Calculated properties

LDA predicts that FeRuPd2Ni4B4 in Amm2 (remark: doubtful: it includes the strain energy of another functional's geometry) has an enthalpy of mixing ΔH_mix from the Fmm2 end members FePdNi2B2 and RuPdNi2B2 of 11.58 meV atom⁻¹.